CMoNTi (P4mm, #99) (on the lattice of TiNbCN) was studied in hybrid DFT (HSE06), where its density of states within about 0.2 eV of the Fermi level equals 0.448 states/eV per atom.
Ru4V3Zr (P4/mmm, #123) was studied in AM05, where its density of states within about 0.2 eV of the Fermi level equals 1.190 states/eV per atom, its spin polarisation near the Fermi level equals 29.04 % and its largest spin moment on one atom equals 1.012 μB.
TaAl4 (I4/m) was studied in SOGGA, where its density of states within about 0.2 eV of the Fermi level equals 0.563 states/eV per atom.
AuNb7 (P4/mmm, #123) (at 16 GPa) was studied in optPBE-vdW, where its density of states within about 0.2 eV of the Fermi level equals 0.860 states/eV per atom.